Simulation summary

Task: estimate the PET-OMat-S (machine-learned potential) result for Mn9InGa2 (P-62m) (+2% biaxial strain in the (0001) plane).
Answer: energy relative to the unstrained cell 3.433 meV/atom and mean in-plane stress, positive in tension 1.598 GPa

Task: estimate the GGA-PBEsol result for orthorhombic Y3ScIn2N6 (Pmmm, no. 47) (+3% biaxial strain in the (001) plane).
Answer: energy relative to the unstrained cell 26.26 meV/atom and mean in-plane stress, positive in tension 10.33 GPa